## Si(001)-2x1:H, reaction H* + H* → H2(g) (recombinative desorption; both atoms leave one Si atom) with both atoms from the first of two neighbouring top atoms that aren't dimerised (SiH-H and SiH-H), 2.36 nm² simulation cell
transition-state theory on r2SCAN+rVV10 results
remark: this method missed its lab check on barriers
log10 of the rate constant of crossing the barrier in s⁻¹ (400 °C): -0.6
log10 of the rate constant of crossing the barrier in s⁻¹ (600 °C): 2.7
log10 of the rate constant of crossing the barrier in s⁻¹ (800 °C): 4.8
log10 of the rate constant of crossing the barrier in s⁻¹ (1000 °C): 6.2